compound  space group  method  result
La$_{3}$RuAu$_{2}$  No. 65  r2SCAN meta-GGA  mean Bader charge (La) 1.37 e; mean Bader charge (Ru) -1.44 e; mean Bader charge (Au) -1.33 e
Ba2RhPdGa6  R-3m  r2SCAN meta-GGA  mean Bader charge (Ba) 1.22 e; mean Bader charge (Rh) -1.02 e; mean Bader charge (Pd) -0.95 e; mean Bader charge (Ga) -0.08 e